DFT results

* bismuth antimonide in R3m, rhombohedral: r2SCAN, with independent particles film k at 193 nm 1.54, film refractive index at 193 nm 0.89
* Mg2Bi3Sb3O14 in P1, triclinic: r2SCAN with the gap of HSE06, with independent particles film k at 193 nm 0.94, film refractive index at 193 nm 2.70
* GaBiO4 in Cmmm, orthorhombic: r2SCAN, with independent particles film k at 193 nm 0.61, film refractive index at 193 nm 1.98, thickness for OD 3 at 193 nm 174 nm
* silicon diselenide in I-42d, tetragonal: r2SCAN with the gap of HSE06, with independent particles film k at 193 nm 0.99, film refractive index at 193 nm 1.98